1. C₃Hf₂OSn₂ in R3̄m, at 15 GPa: GGA-PBEsol average DOS within approximately ±0.2 eV of the Fermi level 0.308 states/eV per atom, G_VRH 119.8 GPa, Young's modulus (Voigt–Reuss–Hill average) 309.3 GPa, c11 476.8 GPa, c12 150.0 GPa, c13 146.5 GPa
2. Ag₃CoCu₄ in Pmm2: r²SCAN average DOS within approximately ±0.2 eV of the Fermi level 0.329 states/eV per atom, spin polarization P close to the Fermi level -11.50 %, maximum spin magnetic moment on a single atom 1.895 Bohr magnetons
3. C₄HfPTi₄ in I4/mmm: LAK average DOS within approximately ±0.2 eV of the Fermi level 0.209 states/eV per atom
4. VTiTaGe3 in Imm2: WC average DOS within approximately ±0.2 eV of the Fermi level 0.823 states/eV per atom
5. MgNi₄Sb₂ in R3̄m: MS1 average DOS within approximately ±0.2 eV of the Fermi level 0.578 states/eV per atom
6. Ir₃PdSi₄Sm₂ in P4̄m2: GGA-PBEsol average DOS within approximately ±0.2 eV of the Fermi level 2.414 states/eV per atom, spin polarization P close to the Fermi level 75.00 %, maximum spin magnetic moment on a single atom 5.467 Bohr magnetons
7. TiAu2Al in P4/mmm: WC average DOS within approximately ±0.2 eV of the Fermi level 0.606 states/eV per atom, average Fermi velocity 4.982 10⁵ m/s, spin polarization P close to the Fermi level 6.43 %, maximum spin magnetic moment on a single atom 0.598 Bohr magnetons
8. CrMnP₂ in P6₃/mmc: r²SCAN average DOS within approximately ±0.2 eV of the Fermi level 0.555 states/eV per atom, spin polarization P close to the Fermi level -10.40 %, maximum spin magnetic moment on a single atom 2.449 Bohr magnetons
9. Co₅MnPt₄ in P4/m: WC average DOS within approximately ±0.2 eV of the Fermi level 1.324 states/eV per atom, spin polarization P close to the Fermi level -49.55 %, maximum spin magnetic moment on a single atom 3.042 Bohr magnetons
10. Hf4ZrAg5 in P4/mmm: HSE12s (remark: doubtful) average DOS within approximately ±0.2 eV of the Fermi level 0.891 states/eV per atom
11. AlHf₅Zn₄ in P4/mmm: LDA+SOC average DOS within approximately ±0.2 eV of the Fermi level 0.507 states/eV per atom
12. AuNi₄Ti in F4̄3m, at 2.5 GPa: WC average DOS within approximately ±0.2 eV of the Fermi level 0.650 states/eV per atom
13. BiInNiPd₃ in P3m1: HSEsol average DOS within approximately ±0.2 eV of the Fermi level 0.409 states/eV per atom
14. GaRu₂Sc₃ in P4/mmm, -2% biaxial strain in the (001) plane: r²SCAN average DOS within approximately ±0.2 eV of the Fermi level 0.449 states/eV per atom, total energy per atom referenced to zero strain 9.398 meV per atom, average in-plane stress (tensile positive) -4.611 GPa
15. B31 NiSi, +4.5% shear strain between [001] and [010]: r²SCAN average DOS within approximately ±0.2 eV of the Fermi level 0.274 states/eV per atom, total energy per atom referenced to zero strain 8.975 meV per atom, shear stress 5.265 GPa
16. GaHgSe₂ in I4/mcm: r²SCAN average DOS within approximately ±0.2 eV of the Fermi level 0.423 states/eV per atom
17. Sc2WMo in P4mm: GGA-PBEsol average DOS within approximately ±0.2 eV of the Fermi level 0.786 states/eV per atom, average Fermi velocity 3.279 10⁵ m/s
18. In₅IrYb in P4/mmm: HSE average DOS within approximately ±0.2 eV of the Fermi level 0.245 states/eV per atom
19. MoFeIr2 in Pmmm, on the lattice of CrFeIr2: AM05 average DOS within approximately ±0.2 eV of the Fermi level 0.773 states/eV per atom, average Fermi velocity 4.195 10⁵ m/s, spin polarization P close to the Fermi level 10.31 %, maximum spin magnetic moment on a single atom 1.939 Bohr magnetons
20. InNi₅ in P6̄2m: MS-B86bl average DOS within approximately ±0.2 eV of the Fermi level 1.159 states/eV per atom, spin polarization P close to the Fermi level -58.05 %, maximum spin magnetic moment on a single atom 0.518 Bohr magnetons
21. AgAu₂In₂Pt in R3m, at 6 GPa: WC average DOS within approximately ±0.2 eV of the Fermi level 0.374 states/eV per atom
22. AgBaIn₆ in P4/mmm: WC average DOS within approximately ±0.2 eV of the Fermi level 0.279 states/eV per atom
23. CaCoP₂Rh in I4̄m2, +1.5% biaxial strain in the (100) plane: GGA-PBEsol average DOS within approximately ±0.2 eV of the Fermi level 0.633 states/eV per atom, spin polarization P close to the Fermi level 17.33 %, maximum spin magnetic moment on a single atom 0.491 Bohr magnetons, total energy per atom referenced to zero strain 4.905 meV per atom, average in-plane stress (tensile positive) 3.593 GPa
24. Co₂KS₂ in I4/mmm: r2SCAN+rVV10 average DOS within approximately ±0.2 eV of the Fermi level 0.440 states/eV per atom, spin polarization P close to the Fermi level -84.93 %, maximum spin magnetic moment on a single atom 2.216 Bohr magnetons
25. IrTa₄Zn₃ in Pmmm: r2SCAN+rVV10 average DOS within approximately ±0.2 eV of the Fermi level 0.448 states/eV per atom
26. Ta₄V₅ in I4/mmm: r²SCAN (remark: doubtful: the cells may be in different spin or electronic states, so their differences needn't come from the stated change) average DOS within approximately ±0.2 eV of the Fermi level 1.535 states/eV per atom
27. AgIn₂NiPd₂ in P3m1, -2% biaxial strain in the (11-20) plane: TM average DOS within approximately ±0.2 eV of the Fermi level 0.439 states/eV per atom
28. AuHfPd in I4mm, on the lattice of HfPdCu: r2SCAN+rVV10 average DOS within approximately ±0.2 eV of the Fermi level 0.311 states/eV per atom, average Fermi velocity 6.262 10⁵ m/s
29. Na2IrF6 in P-31m, at 15 GPa: r²SCAN (remark: doubtful: the run may have ended in a false, metastable or unconverged electronic or spin state) average DOS within approximately ±0.2 eV of the Fermi level 0.624 states/eV per atom, spin polarization P close to the Fermi level -99.73 %, maximum spin magnetic moment on a single atom 0.570 Bohr magnetons
30. Pd3Co3Pt2Ni2 in P4mm: r²SCAN average DOS within approximately ±0.2 eV of the Fermi level 0.957 states/eV per atom, spin polarization P close to the Fermi level -69.74 %, maximum spin magnetic moment on a single atom 2.118 Bohr magnetons
31. GeNbO₄ in Cmmm, -1% biaxial strain in the (001) plane: HSE average DOS within approximately ±0.2 eV of the Fermi level 0.067 states/eV per atom
32. AlCu₃Ni in I4mm, at 2.5 GPa: vdW-DF-cx average DOS within approximately ±0.2 eV of the Fermi level 0.430 states/eV per atom